Simulation summary

compound, symmetry, system, functional, remark, result
Rh-Ir-Al compound RhIr₄Al₅, "P4/mmm, No. 123", -, HSE06, -, density of states within about 0.2 eV of the Fermi level 0.144 states/eV per atom
In₃SbP₂As₂, "Amm2, No. 38", constrained to the In₃GaP₂As₂ lattice, LDA, -, density of states within about 0.2 eV of the Fermi level 0.270 states/eV per atom
Cu-Sn compound CuSn₂, "Fm3̄m, No. 225", constrained to the IrSn₂ lattice, r²SCAN, doubtful, density of states within about 0.2 eV of the Fermi level 0.456 states/eV per atom; mean Fermi velocity 11.29 10⁵ m/s
Mn-Co-Zn compound MnCoZn₄, "P4/mmm, No. 123", "-3% strain along the [100] axis, no transverse cell relaxation", r²SCAN, -, density of states within about 0.2 eV of the Fermi level 0.566 states/eV per atom; largest spin moment on one atom 3.851 μB
Hg-Y-Au-Ga compound HgYAuGa, "F4̄3m, No. 216", constrained to the MgYAuGa lattice, PBEsol, -, density of states within about 0.2 eV of the Fermi level 0.383 states/eV per atom
HfVAl, P4/nmm, on the lattice of HfVGa, r²SCAN, -, "density of states within about 0.2 eV of the Fermi level 0.826 states/eV per atom; Drude plasma energy (mean over directions) 4.399 eV; Drude plasma energy (in the basal plane) 4.781 eV; Drude plasma energy (along c) 3.512 eV; resistivity times mean free path, ρλ (mean over directions) 10.15 10⁻¹⁶ Ω m²; resistivity times mean free path, ρλ (in the basal plane) 8.461 10⁻¹⁶ Ω m²"
NbZr2C, Cmcm, -, mBEEF, -, density of states within about 0.2 eV of the Fermi level 0.787 states/eV per atom
Ti-Ga-Al compound TiGa₂Al, "I4̄m2, No. 119", -, PBEsol, -, density of states within about 0.2 eV of the Fermi level 0.368 states/eV per atom; mean Fermi velocity 5.418 10⁵ m/s; shear modulus (Hill average) 86.68 GPa; Young's modulus (Hill average) 207.4 GPa; elastic constant C11 206.9 GPa; elastic constant C12 98.53 GPa
hafnium platinum silicide (HfPt₂Si₂), "I4/mmm, No. 139", constrained to the HfNi₂Si₂ lattice, TM, -, density of states within about 0.2 eV of the Fermi level 0.438 states/eV per atom
Ta-Pt compound TaPt, "P4/nmm, No. 129", (100) in-plane biaxial strain of -1.5%, WC, -, density of states within about 0.2 eV of the Fermi level 0.479 states/eV per atom; mean Fermi velocity 5.482 10⁵ m/s
TaNiCu, P-6m2, -, SG4, -, "density of states within about 0.2 eV of the Fermi level 0.675 states/eV per atom; mean Fermi velocity 4.444 10⁵ m/s; Drude plasma energy (mean over directions) 5.669 eV; Drude plasma energy (in the basal plane) 5.207 eV; Drude plasma energy (along c) 6.493 eV; resistivity times mean free path, ρλ (mean over directions) 7.813 10⁻¹⁶ Ω m²"
Mo-Ni-Sn compound MoNiSn, "P6₃/mmc, No. 194", constrained to the NbNiSn lattice, LDA, -, density of states within about 0.2 eV of the Fermi level 1.351 states/eV per atom; largest spin moment on one atom 0.000 μB
PdSiF₆, "R3̄m, No. 166", -, PBEsol, -, density of states within about 0.2 eV of the Fermi level 1.388 states/eV per atom
ordered ZnS₀.₂₅Se₀.₇₅, "Pmmm, No. 47", -, PBEsol, -, density of states within about 0.2 eV of the Fermi level 0.313 states/eV per atom
MoNi2, C2/c, -, AM05, -, density of states within about 0.2 eV of the Fermi level 0.818 states/eV per atom
scandium tin selenide (Sc₂SnSe), "R3̄m, No. 166", -, LDA (VWN), -, density of states within about 0.2 eV of the Fermi level 0.713 states/eV per atom; mean Fermi velocity 3.079 10⁵ m/s
Ta-W-Pt compound Ta₆WPt, "I4/mmm, No. 139", -, r2SCAN+D3(BJ)+SOC, -, density of states within about 0.2 eV of the Fermi level 0.556 states/eV per atom
hafnium niobium germanide (Hf₂NbGe), "P4/mmm, No. 123", -, rSCAN, -, density of states within about 0.2 eV of the Fermi level 0.671 states/eV per atom; mean Fermi velocity 3.770 10⁵ m/s
tin molybdenum telluride (SnMoTe₄), "Cm, No. 8", -, rVV10, -, density of states within about 0.2 eV of the Fermi level 0.633 states/eV per atom; shear modulus (Hill average) 12.57 GPa; Young's modulus (Hill average) 33.78 GPa; Poisson's ratio (Hill average) 0.344; longitudinal speed of sound in a polycrystal 2.818 km/s; transverse speed of sound in a polycrystal 1.375 km/s
VO₂ (vanadium dioxide), "Fm3̄m, No. 225", constrained to the CrO₂ lattice, r²SCAN, -, density of states within about 0.2 eV of the Fermi level 0.602 states/eV per atom; mean Fermi velocity 1.526 10⁵ m/s; spin polarisation near the Fermi level 100 %; largest spin moment on one atom 1.042 μB
Ti-Ir-Pt-Au compound TiIrPtAu, "Pmmm, No. 47", -, HSE06, -, density of states within about 0.2 eV of the Fermi level 0.163 states/eV per atom; mean Fermi velocity 5.058 10⁵ m/s; shear modulus (Hill average) 121.6 GPa; Young's modulus (Hill average) 314.5 GPa; Poisson's ratio (Hill average) 0.293; longitudinal speed of sound in a polycrystal 4.899 km/s
Zr-Ni-In compound ZrNi₂In₃, "P6/mmm, No. 191", -, r2SCAN+rVV10, -, density of states within about 0.2 eV of the Fermi level 0.490 states/eV per atom
Mn-Rh-Pt-Sn compound MnRhPtSn, "F4̄3m, No. 216", -, AM05, -, density of states within about 0.2 eV of the Fermi level 0.743 states/eV per atom; mean Fermi velocity 4.373 10⁵ m/s; spin polarisation near the Fermi level -28.09 %; largest spin moment on one atom 3.814 μB
Ir3Rh, Pm-3m, -, HSE12s, -, density of states within about 0.2 eV of the Fermi level 0.783 states/eV per atom